| Crystal | Symmetry | Method | Cell volume per atom [Å^3/atom] |
|---|---|---|---|
| Na₄Cd₃PuO₈ | R-3m | DFT-r2SCAN | 13.2 |
| HfNb3Co8 | P3m1 | DFT-r2SCAN | 13.2 |
| FrCeAgTe₃ | P2₁/m | r2SCAN+rVV10 | 38.5 |
| Sr₃Si₂ | P4/mbm | DFT-r2SCAN | 31.8 |